First-principles data

Calculations on S substituting for I (2-fold site) in KYIn2I6 [R3] (1 in 18) with HSE06 yield a lattice constant a of 8.627 Å, a cell length c of 22.59 Å, an average distance from the dopant site to its nearest neighbor of 2.503 Å and a ΔV_atom/V_atom of -3.116 %.
Calculations on GeSiC₃ [Cm, #8] with r2SCAN yield a lattice constant a of 5.212 Å, a lattice parameter b of 16.13 Å and a cell length c of 2.808 Å.
Calculations on calcium-site copper in Ca₃PBr₃ [Pm3̄m, #221] (8.33% Cu doping) with r2SCAN yield a lattice constant a of 5.823 Å, an average distance from the dopant site to its 6 nearest neighbors of 2.815 Å and a ΔV_atom/V_atom of -2.131 %.
With PBEsol, we obtain for carbon-site nitrogen in rocksalt NbC [Fm3̄m, #225] (12.5% N doping) a lattice constant a of 4.443 Å, an average distance from the dopant site to its 6 nearest neighbors of 2.286 Å and a ΔV_atom/V_atom of -0.322 %.